1. loss of one H atom from adsorbed CH4 to the Ir(211) surface, leaving CH3* and H*: optB88-vdW//rev-vdW-DF2 (remark: the same calculation in rev-vdW-DF2 missed its lab check) forward activation barrier from the adsorbed reactant 0.30 eV, transition-state energy relative to the gas-phase reactant 0.08 eV
2. amorphous Si3N4 with surface densities of 4.3 NH2 and 4.3 NH per nm², reaction N-H* + Ru(dmpd)2 → N-Ru(dmpd)* + Hdmpd (Ru(dmpd)2 = bis(2,4-dimethylpentadienyl)ruthenium) at a full inhibitor layer of acetylacetone (enol) (bound by Hacac + NH2* → C5H7O2* + NH3; 3.4 per nm²), at a gas pressure of 10 Pa, in a 1.16 nm² simulation cell: transition-state theory on optB88-vdW//r²SCAN+rVV10 (remark: not checked against measurements; from a constrained structure, not a true saddle; its edge-sharing tetrahedra may be unusually reactive; one patch of a glass that a learned potential made; the slab has a lower form; with estimated vibrations) log10 of the rate constant from the adsorbed state in s⁻¹ at 250 °C -79.0
3. P replacing Si at the (110) twin boundary in NiSi with the MnP structure, solute coverage of one atom per 0.68 nm²: RPBE (remark: not checked against measurements) lowest segregation energy, referenced to a substitutional site in bulk NiSi (negative values favour segregation) -0.08 eV
4. CH3CCH2 adsorbate on Al3Ti(110), Al-terminated: optB88-vdW//rev-vdW-DF2 (remark: the same calculation in rev-vdW-DF2 missed its lab check) ΔE_f [CH4(g)/H2(g) reference] 2.78 eV
5. the reaction CCHCHCCHC* → CHCCHCHC* + C* on Si-terminated C49-TiSi2(021) (axes a < c < b): harmonic transition-state theory on r²SCAN+rVV10//rev-vdW-DF2 (remark: the same calculation in rev-vdW-DF2 missed its lab check on barriers) log10 k_fwd (s⁻¹) at 200 °C -3.8, log10 k_fwd (s⁻¹) at 300 °C -0.8, log10 k_fwd (s⁻¹) at 400 °C 1.3, log10 of the reverse rate coefficient in s⁻¹ per surface site at 300 °C, for unit coverages of the reacting species -2.7
6. an isolated pair of neutral B and Sb atoms, lowest electronic state found, classical scattering by the repulsive part of the potential, Sb striking B at rest, by laboratory energy: scalar-relativistic r²SCAN (remark: not checked against measurements) nuclear contribution to the stopping cross section at 1226 eV 489 eV Å², nuclear contribution to the stopping cross section at 3679 eV 820 eV Å², nuclear contribution to the stopping cross section at 12264 eV 1280 eV Å², nuclear contribution to the stopping cross section at 36791 eV 1620 eV Å²
7. amorphous Ga-Zn-O with Ga:Zn = 2:1, O atom (bonded to 3 Ga and 1 Zn; 3.23 Å from the defect) at interstitial H (charge -1; as H on metal; nearest metals Zn at 1.7 Å, Zn at 1.8 Å, Zn at 1.9 Å, Ga at 3.1 Å and Ga at 3.5 Å): r2SCAN meta-GGA (remark: such values missed their lab check; a learned potential made the glass; usually not the lowest form at this charge; includes a lasting rearrangement of the glass) ¹⁷O quadrupolar coupling constant C_Q -1.91 MHz, asymmetry parameter η of the electric field gradient tensor 0.49
8. HfO2/SiO2 on Si(110), Si atom (bonded to 4 O at 1.61 to 1.63 Å; 2.4 Å into the amorphous SiO2 from the Si/SiO2 interface at the channel's lower face) in a stack: HSE06 ΔSCF (remark: atoms' shifts narrowly missed their lab check; one small model of the interface; the frozen core made Si's shifts 12% too large in test molecules; includes this model's interface dipole) silicon 2p binding energy minus its average over the interior of the Si layer 3.20 eV
9. self-trapped holes (a peroxide at charge +2) in amorphous In-Ga oxide (In:Ga = 1:5), on atoms within a few Å of an O site at the top of the valence band, originally bonded to Ga at 1.77 Å, Ga at 1.79 Å, Fermi level at the conduction band minimum, against the perfect film: r2SCAN meta-GGA (remark: a learned potential made the glass; not checked against measurements, and a related check on crystals missed; one site in one model; the holes would rather be in the valence band) formation energy in charge state +2 3.97 eV
10. H-terminated 4H-SiC(0001) (one H per surface Si atom), band of the Si-H stretch of SiH bonded to three C (4 modes per cell) at the reacting site before the step Si-H* + SiMe3(NMe2) → Si-SiMe3* + HNMe2, cell covering 1.0 square nanometres: r²SCAN+rVV10 lower end of the band's harmonic frequency range 2175 cm⁻¹, highest harmonic frequency in the band 2187 cm⁻¹
11. amorphous Ga-Zn-O with Ga:Zn = 1:1, O atom (bonded to 2 Ga and 1 Zn; 2.65 Å from the defect) at an O vacancy (charge +2; the missing O was bonded to 1 Ga and 2 Zn; nearest metals Ga at 1.8 Å, Zn at 2.1 Å, Zn at 2.2 Å, Ga at 3.2 Å and Zn at 3.5 Å): HSE06 on r²SCAN geometries (remark: such values missed their lab check; a learned potential made the glass) ¹⁷O quadrupolar coupling constant C_Q 5.19 MHz
12. the reaction Ni(CH2CHCH2)* → Ni(CH2CHCH)* + H* on Al/Ni-terminated NiAl(110) precovered with 12.8 Al per nm², 0.94 nm² cell: optB88-vdW//rev-vdW-DF2 (remark: the same calculation in rev-vdW-DF2 missed its lab check on clean surfaces' barriers; the barrier may be too high, as the path starts above the reactants' lowest state; the surface itself rearranges; the barrier may be too low, as DFT didn't follow the whole path; it binds differently on the clean surface) ΔE_TS relative to the clean surface (gas-phase reference for both) -0.77 eV
13. Zr adatom on free-standing DV-graphene: HSE06+rVV10 on r²SCAN+rVV10 geometries (remark: the same calculation in r2SCAN+rVV10 missed its lab check) E_bind at the most favourable binding site, free-atom reference, positive when bound 8.53 eV, transition-state energy for penetration relative to the free atom -6.12 eV, lowest-energy-site energy with respect to an adatom on the pristine monolayer -6.53 eV, ΔE_TS for passing through the sheet (ref. adatom on pristine sheet) -4.11 eV
14. [Al(HP2O7)(OH)(H2O)3]⁻(aq), octahedral, singlet, ligand bound by 2 phosphoryl O, protonated at phosphoryl O; ligand, in any protonation state: pyrophosphate: B3LYP-D4/C-PCM with 12 explicit outer waters mean aluminum–phosphoryl oxygen bond length 1.901 angstrom, Al–O(H) bond length (avg.) 1.882 angstrom, ⟨r(Al–OH2)⟩ 1.931 angstrom, number of H-bonds donated to outer-shell waters 4, n_HB accepted from outer-shell waters 9
15. noncrystalline SiO2 surface with 4.1 OH per 100 Å², etch step (*O)3SiF + CHF3(g) → (*O)2SiF2 + *OCHF2 (CHF3 breaking the Si-O back bond), Si site with initial bond lengths Si-F 1.58 Å and Si-O 1.60, 1.61, 1.63 Å, breaking the 1.63 Å bond, 1.45 nm² cell: r²SCAN+rVV10 (remark: not checked against measurements; one patch of a glass that a learned potential made; one site of one small amorphous model; the reference surface relaxed to a lower form; the surface is metastable, as it has a lower form) reactant adsorption energy (negative if bound) -0.40 eV, E_rxn (product minus isolated reactants) -1.47 eV
16. gas-phase protolysis Ir(Me-amd)(CO)2 + N2H4 → Ir(NH2NH)(CO)2 + HMe-amd, HMe-amd: N,N'-dimethylacetamidine, Me-amd: N,N'-dimethylacetamidinate: transition-state theory with Eckart tunneling on PW6B95-D3(BJ)//ωB97X-D3(BJ) (remark: the same calculation in ωB97M-V missed its lab check on rates; overstated, as the saddle lies below the reactants) log10 of the high-pressure-limit rate constant (cm³ molecule⁻¹ s⁻¹) at 100 °C -16.7, log10 of the high-pressure-limit rate constant (cm³ molecule⁻¹ s⁻¹) at 200 °C -15.3, log10 of the high-pressure-limit rate constant (cm³ molecule⁻¹ s⁻¹) at 300 °C -15.0, log10 of the high-pressure-limit rate constant (cm³ molecule⁻¹ s⁻¹) at 400 °C -15.0
17. gas-phase abstraction pathway from TaI5 + H to TaI4 + HI: transition-state theory with Eckart tunneling on ωB97M-V//ωB97X-D3(BJ) (remark: not checked against measurements; strong spin-orbit coupling is left out) log10 of the high-pressure-limit rate constant (cm³ molecule⁻¹ s⁻¹) at 100 °C -10.7, log10 of the high-pressure-limit rate constant (cm³ molecule⁻¹ s⁻¹) at 200 °C -10.4, log10 of the high-pressure-limit rate constant (cm³ molecule⁻¹ s⁻¹) at 300 °C -10.3, log10 of the high-pressure-limit rate constant (cm³ molecule⁻¹ s⁻¹) at 400 °C -10.1
18. a-InGaZnO4 model prepared by cooling at 270 K/ps, O atom (bonded to 2 In and 1 Ga at 1.86 to 2.11 Å), defect-free, melt-quenched sample 3: r²SCAN with semicore states (remark: such values missed their lab check; a learned potential made the glass) ¹⁷O quadrupolar coupling constant C_Q 4.45 MHz
19. bare Mo(110) slab, Ru atom (bonded to 6 C, and to 4 Mo of the surface) of intact adsorbed Ru(EtCp)2, adsorbate coverage of 0.89 per nm²: r²SCAN ΔSCF on r²SCAN+rVV10 geometries (remark: its lab check passed, but had no case like this; partly dissociated, with a bond stretched by over 18%; its calibration, in a metal, may not carry over; less sure for a transition metal in a compound) Fermi-referenced Ru 3d5/2 XPS binding energy calibrated to a single measured peak 279.64 eV
20. H-covered InP(001)-2×2, reaction Mg(C5H5)2(g) + H* → MgC5H5* + C5H6(g) (exchange with a surface group; the molecule's C atom bonds to the surface group's H atom, and the rest of the molecule stays on the surface) at a surface P atom, one H on each dimer, 1.39 nm² cell: r²SCAN+rVV10 d(C–H) at the TS (bond formed) 1.40 angstrom, TS bond length r(Mg–C), shortest of 5 bonds broken in the reaction 2.33 angstrom, TS bond length r(Mg–C), longest of 5 bonds broken in the reaction 3.30 angstrom, transition-state interatomic distance of the P–H bond broken in the reaction 1.72 angstrom, minimum possible magnitude of the imaginary frequency at the saddle point 801 cm⁻¹
21. oxidation of the Si–Ge bond in the SiGe cluster model Si(GeH3)(OH)2-GeH3 by ClO⁻ in water, microsolvated by 3 additional H2O, c(etchant) = 1 mol/L, oxidation in multiple steps: B3LYP-D4/C-PCM (remark: this method missed its lab check; ωB97M-V's barriers for Ge and SiGe are far above those from measured etch rates) Gibbs free energy increase at 25 °C between the two points that define the ωB97M-V barrier 41.6 kJ mol⁻¹
22. gas-phase reaction Cu(NEt2) → Cu + NEt2: ωB97M-V//PBE0-D3(BJ) (remark: not checked against measurements) bond strength as the dissociation enthalpy at T = 298 K 193.5 kJ mol⁻¹, Gibbs free energy of reaction at 298 K and 1 bar 155 kJ mol⁻¹, Gibbs free energy of reaction at 500 K and 1 bar 128 kJ mol⁻¹, Gibbs free energy of reaction at 700 K and 1 bar 103 kJ mol⁻¹
23. amorphous multicomponent oxide with In, Ga and Zn cations in a mole ratio of 1:4:1, O atom (neighbours Ga at 1.89 Å (which has 4 O), Ga at 1.98 Å (4 O), In at 2.15 Å (5 O), In at 2.39 Å (6 O); 2.85 Å from the defect) at an O vacancy (charge +1; the missing O was bonded to 1 In, 2 Ga and 1 Zn; nearest metals Ga at 1.8 Å, In at 2.3 Å, Zn at 2.7 Å, Ga at 2.8 Å and Zn at 3.2 Å): r2SCAN meta-GGA (remark: not checked against measurements; a learned potential made the glass; this form is never the stable one in HSE06) ¹⁷O a_iso -92.0 MHz, principal value of A(¹⁷O) with the smallest magnitude -79.0 MHz, oxygen-17 principal hyperfine parameter A of intermediate magnitude -79.0 MHz, principal ¹⁷O HFCC (largest in magnitude) -118 MHz
24. W(110) (clean surface), tetrakis(dimethylamido)molybdenum adsorbed on a full inhibitor layer of acetylacetone (enol) (bound by Hacac → C5H7O2* + ½ H2; 2.7 per nm²), at a gas pressure of 10 Pa, in a 1.48 nm² simulation cell: transition-state theory on r²SCAN+rVV10 (remark: not checked against measurements; with estimated vibrations) log10 θ_eq of the intact molecule at 250 °C, neglecting reactions -8.5